Computed values

KLiTa₂O₆ in R3, #146 by RPA@r2SCAN (remark: doubtful: it includes the strain energy of another functional's geometry) → E_mix (ref. LiTaO₃ and KTaO₃, both R3c) 58.33 meV/atom